We ran HISS+SOC on a (100) film of AuIn3 (~10 Å thick, outermost In replaced by Cu) and found that its theoretical band gap Eg is 0.0 eV. We ran r²SCAN+SOC on a (11-20)-oriented surface of rhombohedral La5NS4 (#166) (4.0 Å slab) and found that its electron work function is 2.3 eV. We ran PBEsol on orthorhombic Ta3Cu2AuZn6 (#65) and found that its longitudinal sound velocity vl (polycrystalline) is 4.460 km s⁻¹, its vt (polycrystal) is 2.287 km s⁻¹ and its θD from elastic constants is 313.2 K. When tetragonal PtNi3Ge2 (#99) is calculated with MACE-MPA-0 (machine-learned potential), the formation energy from the elements is -0.3 eV atom⁻¹. We ran rVV10 on monoclinic ReOF2 (#12) and found that its theoretical band gap Eg is 0.0 eV. When Cd_Hg in cubic Ca2HgSn (#225) (substitution level 1/8) is calculated with PBEsol, the substitution energy is 0.5 eV. We ran PBEsol+DMFT on a (110)-oriented surface of tetragonal FeCo4Al5 (#123) (6.0 Å slab) and found that its largest lasting magnetic moment of any d shell in the paramagnetic regime is 1.583 μ_B, its maximum equal-time d-shell moment is 2.150 μ_B and its quasiparticle mass enhancement is 3.055. When the (101) surface of Sc4Zn (I4/mmm) (6.4 Å film) is calculated with GAM, the electron work function is 2.9 eV. We ran HISS+SOC on ScPtNiGa (P63mc) and found that its DOS within ~0.2 eV of EF is 0.493 states/eV per atom. When Br_Cl (5-fold site) in monoclinic FrCuCl3 (#15) (substitution level 1/18) is calculated with HSE06 (remark: doubtful), the theoretical maximum gap around the Fermi energy is 2.707 eV. When trigonal CsTlTe (#156) is calculated with r²SCAN, the theoretical maximum gap around the Fermi energy is 1.853 eV and the theoretical energy separation between the highest filled and lowest empty states is 1.853 eV. We ran optB88-vdW on Vac_Te^× in monoclinic ZrNbSe2Te2 (#10) (24-atom supercell, elemental reference states) (remark: doubtful: it includes the strain energy of another functional's geometry) and found that its defect formation enthalpy ΔHf is 2.2 eV. We ran r²SCAN+rVV10 on tetragonal Mg2Sc2RhAg3 (#139) and found that its DOS within ~0.4 eV of EF is 0.553 states/eV per atom and its enthalpy of mixing ΔH_mix from the P4/mmm end members Sc4RhAg3 and Mg4RhAg3 is -15.00 meV per atom. When a sheet of hexagonal LaHBr2 (#194) (thickness 1 layer) is calculated with LDA, the conduction band minimum below the vacuum level is 3.5 eV. When As_Sn in trigonal LaIrSn (#157) (substitution level 1/9) is calculated with HSE06, the DOS within ~0.4 eV of EF is 0.430 states/eV per atom. We ran HSE06 on a neutral Se vacancy (site 4 of 5) in Pb2Se5 (P1) (35-atom cell, Pb-rich) and found that its defect formation enthalpy ΔHf is -0.1 eV.